Calculated properties

DFT (r2SCAN) run on LaZn3Si2 (space group P6/mmm), started as P63/mcm finished: density = 5.975 g/cm³, mean distance to the nearest neighbour = 2.684 Å, lattice constant a = 5.595 Å, lattice constant c = 4.011 Å, shortest distance from Zn to another atom = 2.575 Å
DFT-PBEsol run on Heusler LiPd2Ga finished: density = 9.045 g/cm³, mean distance to the nearest neighbour = 2.584 Å, lattice constant a = 5.968 Å, mean distance from the Ga site to its 8 nearest neighbours = 2.584 Å
r²SCAN+D3(BJ) run on InB5N5P (space group P3m1) finished: density = 3.539 g/cm³, mean distance to the nearest neighbour = 1.685 Å, lattice constant a = 2.606 Å, lattice constant c = 21.52 Å, mean distance from the In site to its 3 nearest neighbours = 2.181 Å
DFT-PBE run on TaZrC (space group P3m1) finished: density = 10.21 g/cm³, mean distance to the nearest neighbour = 2.242 Å, lattice constant a = 3.207 Å, lattice constant c = 25.94 Å, mean distance from the Zr site to its 3 nearest neighbours = 2.297 Å
DFT-PBEsol run on Ru4Ge3C (space group R3) finished: density = 9.851 g/cm³, mean distance to the nearest neighbour = 2.181 Å, lattice constant a = 6.968 Å, lattice constant c = 7.626 Å, mean distance from the C site to its 4 nearest neighbours = 2.058 Å
DFT-PBE run on Pb2ZnSTe2 (space group P3m1) finished: density = 5.886 g/cm³, mean distance to the nearest neighbour = 2.800 Å, lattice constant a = 4.156 Å, lattice constant c = 14.47 Å, mean distance from the Pb site to its 4 nearest neighbours = 3.191 Å
DFT-PBEsol run on Sn2SeTe (space group C2/m) finished: density = 6.443 g/cm³, mean distance to the nearest neighbour = 3.019 Å, lattice constant a = 14.42 Å, lattice constant b = 4.329 Å, lattice constant c = 7.436 Å, β of the conventional cell = 99.53 °
DFT (LDA) run on Nb3TaCo12 (space group R-3m) finished: density = 10.77 g/cm³, mean distance to the nearest neighbour = 2.514 Å, lattice constant a = 5.030 Å, lattice constant c = 24.64 Å, mean distance from the Nb site to its 12 nearest neighbours = 2.515 Å
DFT-PBEsol run on Cd3HgTe4 (space group P3m1) finished: density = 6.337 g/cm³, mean distance to the nearest neighbour = 2.813 Å, lattice constant a = 4.590 Å, lattice constant c = 15.05 Å, mean distance from the Te site to its 4 nearest neighbours = 2.815 Å
DFT-PBE run on Fe2IrPd2Ni3 (space group Pmm2) finished: density = 11.16 g/cm³, mean distance to the nearest neighbour = 2.538 Å, lattice constant a = 3.744 Å, lattice constant b = 3.818 Å, lattice constant c = 7.208 Å, mean distance from the Ir site to its 12 nearest neighbours = 2.679 Å
rev-vdW-DF2 run on ZnGeO2 (space group P4/nmm) finished: density = 5.184 g/cm³, mean distance to the nearest neighbour = 2.025 Å, lattice constant a = 3.798 Å, lattice constant c = 7.552 Å, mean distance from the Zn site to its 4 nearest neighbours = 1.987 Å
DFT (r2SCAN) run on In3GaN4 (space group Pm) finished: density = 6.725 g/cm³, mean distance to the nearest neighbour = 2.055 Å, lattice constant a = 5.597 Å, lattice constant b = 3.452 Å, lattice constant c = 6.010 Å, β of the conventional cell = 90.09 °
PBE+D3(BJ) run on RbNaO8I2 (space group R3m) finished: density = 2.320 g/cm³, mean distance to the nearest neighbour = 1.919 Å, lattice constant a = 6.961 Å, lattice constant c = 25.08 Å, mean distance from the I site to its 4 nearest neighbours = 1.798 Å
PBE+D3(BJ) run on AlGaSe2Te (space group R3m) finished: density = 5.574 g/cm³, mean distance to the nearest neighbour = 2.618 Å, lattice constant a = 3.741 Å, lattice constant c = 28.19 Å, mean distance from the Al site to its 6 nearest neighbours = 2.612 Å
DFT-PBE run on AgLuO2 (space group I41/amd) finished: density = 9.236 g/cm³, mean distance to the nearest neighbour = 2.271 Å, lattice constant a = 4.536 Å, lattice constant c = 11.00 Å, mean distance from the Lu site to its 6 nearest neighbours = 2.299 Å
DFT-PBEsol run on Hf2Ti2N3 (space group R3m) finished: density = 10.02 g/cm³, mean distance to the nearest neighbour = 2.152 Å, lattice constant a = 3.054 Å, lattice constant c = 30.43 Å, mean distance from the Ti site to its 6 nearest neighbours = 2.147 Å
DFT-PBEsol run on cubic ScN, +4.5% biaxial strain in the (001) plane finished: density = 4.092 g/cm³, mean distance to the nearest neighbour = 2.191 Å, shortest distance from N to its first shell of neighbours = 2.191 Å, longest distance from N to its first shell of neighbours = 2.337 Å, strain normal to the (001) plane = -2.030 %; vs expt.: unstrained ScN (Fm-3m): density 4.2 g/cm³
DFT-PBE run on NaSnFBr2 (space group P4/mmm) finished: density = 3.327 g/cm³, mean distance to the nearest neighbour = 2.842 Å, lattice constant a = 5.936 Å, lattice constant c = 4.540 Å, mean distance from the F site to its 2 nearest neighbours = 2.270 Å
DFT-PBEsol run on SnSiSe4 (space group C2) finished: density = 4.184 g/cm³, mean distance to the nearest neighbour = 2.354 Å, lattice constant a = 5.791 Å, lattice constant b = 11.75 Å, lattice constant c = 10.84 Å, β of the conventional cell = 95.25 °
DFT-PBE run on SnGe4O5 (space group I4/mmm) finished: density = 4.468 g/cm³, mean distance to the nearest neighbour = 1.995 Å, lattice constant a = 3.306 Å, lattice constant c = 33.27 Å, mean distance from the O site to its 6 nearest neighbours = 2.424 Å
DFT-PBEsol run on PdPt2 (space group P-3m1) finished: density = 18.54 g/cm³, mean distance to the nearest neighbour = 2.748 Å, lattice constant a = 2.753 Å, lattice constant c = 6.773 Å, mean distance from the Pt site to its 12 nearest neighbours = 2.761 Å
DFT-PBE run on HfSi3O8 (space group P3) finished: density = 2.876 g/cm³, mean distance to the nearest neighbour = 1.651 Å, lattice constant c = 9.165 Å
DFT-PBEsol run on hcp Ir finished: density = 22.56 g/cm³, mean distance to the nearest neighbour = 2.708 Å, lattice constant a = 2.721 Å, lattice constant c = 4.411 Å, mean distance from the Ir site to its 12 nearest neighbours = 2.715 Å; vs expt.: Ir (native iridium, Fm-3m): density 22.65 g/cm³
DFT (LDA) run on Au4WO4 (space group I4/mmm) finished: density = 12.85 g/cm³, mean distance to the nearest neighbour = 2.015 Å, lattice constant a = 6.750 Å, lattice constant c = 5.873 Å, mean distance from the Au site to its 6 nearest neighbours = 2.548 Å